Simulation summary

1. Nb4Co3 [P6/mmm]: SOGGA11 density of states within about 0.4 eV of the Fermi energy 1.169 states/eV per atom